## amorphous Ga-Zn-O with Ga:Zn = 1:5, 78 O atoms, defect-free, quenched sample 7
LAK on r²SCAN geometries results
remark: such values missed their lab check; a learned potential made the glass
mean absolute ¹⁷O NQCC (C_Q) over all O nuclei: 2.90 MHz
mean absolute ¹⁷O C_Q of the 23 OM3 sites (M = metal): 4.04 MHz
mean absolute ¹⁷O C_Q of the 52 OM4 sites (M = metal): 2.42 MHz
mean absolute ¹⁷O C_Q of the 3 OM5 sites (M = metal): 2.50 MHz

## amorphous In-Zn oxide (In:Zn = 1:1), 90 O atoms, defect-free, quenched sample 6
r²SCAN with semicore states results
remark: such values missed their lab check; a learned potential made the glass
mean absolute ¹⁷O NQCC (C_Q) over all O nuclei: 2.63 MHz
mean absolute ¹⁷O C_Q of the 15 OM3 sites (M = metal): 4.09 MHz
mean absolute ¹⁷O C_Q of the 72 OM4 sites (M = metal): 2.40 MHz
mean absolute ¹⁷O C_Q of the 3 OM5 sites (M = metal): 0.94 MHz

## amorphous Ga-Zn-O with Ga:Zn = 1:1, 90 O atoms, defect-free, quenched sample 7
LAK on r²SCAN geometries results
remark: such values missed their lab check; a learned potential made the glass
mean absolute ¹⁷O NQCC (C_Q) over all O nuclei: 3.82 MHz
mean absolute ¹⁷O C_Q of the 60 OM3 sites (M = metal): 4.45 MHz
mean absolute ¹⁷O C_Q of the 30 OM4 sites (M = metal): 2.56 MHz

## amorphous Ga-Zn-O with Ga:Zn = 5:1, 102 O atoms, defect-free, quenched sample 5
r²SCAN with semicore states results
remark: such values missed their lab check; a learned potential made the glass
mean absolute ¹⁷O NQCC (C_Q) over all O nuclei: 5.02 MHz
mean absolute ¹⁷O C_Q of the 89 OM3 sites (M = metal): 5.29 MHz
mean absolute ¹⁷O C_Q of the 11 OM4 sites (M = metal): 2.87 MHz

## amorphous In-Zn-O with In:Zn = 2:1, 96 O atoms, defect-free, quenched sample 6
r²SCAN with semicore states results
remark: such values missed their lab check; a learned potential made the glass
mean absolute ¹⁷O NQCC (C_Q) over all O nuclei: 2.94 MHz
mean absolute ¹⁷O C_Q of the 20 OM3 sites (M = metal): 4.49 MHz
mean absolute ¹⁷O C_Q of the 75 OM4 sites (M = metal): 2.54 MHz

## a-InGaZnO4 (cooling rate 3 K/ps), 96 O atoms, defect-free, quenched sample 6
LAK on r²SCAN geometries results
remark: such values missed their lab check; a learned potential made the glass
mean absolute ¹⁷O NQCC (C_Q) over all O nuclei: 3.40 MHz
mean absolute ¹⁷O C_Q of the 47 OM3 sites (M = metal): 4.41 MHz
mean absolute ¹⁷O C_Q of the 49 OM4 sites (M = metal): 2.44 MHz

## amorphous Ga-Zn-O with Ga:Zn = 2:1, 96 O atoms, defect-free, quenched sample 7
LAK on r²SCAN geometries results
remark: such values missed their lab check; a learned potential made the glass
mean absolute ¹⁷O NQCC (C_Q) over all O nuclei: 4.57 MHz
mean absolute ¹⁷O C_Q of the 3 OM2 sites (M = metal): 4.89 MHz
mean absolute ¹⁷O C_Q of the 81 OM3 sites (M = metal): 4.78 MHz
mean absolute ¹⁷O C_Q of the 12 OM4 sites (M = metal): 3.05 MHz

## amorphous indium gallium zinc oxide with an atomic ratio of In:Ga:Zn = 5:1:6, 90 O atoms, defect-free, quenched sample 6
r²SCAN with semicore states results
remark: such values missed their lab check; a learned potential made the glass
mean absolute ¹⁷O NQCC (C_Q) over all O nuclei: 2.91 MHz
mean absolute ¹⁷O C_Q of the 24 OM3 sites (M = metal): 4.06 MHz
mean absolute ¹⁷O C_Q of the 65 OM4 sites (M = metal): 2.49 MHz

## amorphous indium gallium zinc oxide with an atomic ratio of In:Ga:Zn = 10:1:1, 105 O atoms, defect-free, quenched sample 7
LAK on r²SCAN geometries results
remark: such values missed their lab check; a learned potential made the glass
mean absolute ¹⁷O NQCC (C_Q) over all O nuclei: 2.89 MHz
mean absolute ¹⁷O C_Q of the 42 OM3 sites (M = metal): 4.00 MHz
mean absolute ¹⁷O C_Q of the 62 OM4 sites (M = metal): 2.18 MHz